First-principles data

At the HSE03 level, tetragonal Ir-Ni-Pt-Ag compound Ir2Ni5Pt7Ag2 [No. 121] (remark: doubtful) shows a net magnetic moment μ of 0.6 μB/atom.
At the r2SCAN level, a slab model of the (110) surface of Mn-Pt-Al compound MnPt2Al (~12 Å thick, outermost Al replaced by In) shows a net magnetic moment μ of 1.1 μB/atom.